First-principles data

DFT (PBEsol) predicts that w-AlN with 12.5% of the cation sites occupied by Mg and 12.5% by Hf (dopants filling adjacent c-planes in sequence) (stress-free, Al36Mg6Hf6N48 cell, uniform polarization reversal through the layered hexagonal structure) (remark: not checked against measurements) has a polarization reversal barrier of 141.6 meV per formula unit, an energy of the switched state relative to the initial state, with the dopant sites unchanged of -0.1 meV per formula unit and a switched charge density along c divided by two (Ps) of 126.4 μC/cm2.
HSE06 on r2SCAN+rVV10 geometries gives wurtzite Al0.75Sc0.25N with O on 6.25% of the anion sites and compensating vacancies on 2.08% of the cation sites ((0001) film at +2% biaxial strain, one quasi-random Al35Sc12N45O3 cell, uniform polarization reversal through the layered hexagonal structure) (remark: not checked against measurements) a polarization reversal barrier of 164.1 meV per formula unit.
r2SCAN+rVV10 gives La,W-codoped polar orthorhombic Hf0.5Zr0.5O2 (Pca2₁) with 6.25% La and 3.12% W on the cation sites (stress-free, one quasi-random Zr15Hf14La2WO64 cell, uniform polarization reversal with the polar and spacer layers swapping roles) (remark: not checked against measurements) a polarization reversal barrier of 38.0 meV per formula unit, an energy of the switched state relative to the initial state, with the dopant sites unchanged of 2.5 meV per formula unit and a switched charge density along c divided by two (Ps) of 51.6 μC/cm2.
DFT (LDA) predicts that N/F anion-codoped Pca21 Hf0.5Zr0.5O2, N on 3.12% and F on 3.12% of the anion sublattice (stress-free, one quasi-random Hf16Zr16O60N2F2 cell, uniform polarization reversal through the tetragonal structure) (remark: not checked against measurements) has a polarization reversal barrier of 57.9 meV per formula unit, an energy of the switched state relative to the initial state, with the dopant sites unchanged of 1.0 meV per formula unit and a switched charge density along c divided by two (Ps) of 53.3 μC/cm2.